Calculated properties

| Compound | Space group | Theory | Remark | Electron band mass [m_0] |
|---|---|---|---|---|
| Ca3BPO3 | P63/mmc | LDA | doubtful | 0.30 |